Calculated properties

Formula  Symmetry  System  Functional  Undoped Seebeck coefficient at 300 K (scattering rate proportional to the DOS) [μV/K]
strontium cadmium antimonide SrCd$_2$Sb$_2$  #164  temperature: 300  scattering in proportion to the density of states in r2SCAN with spin-orbit coupling  43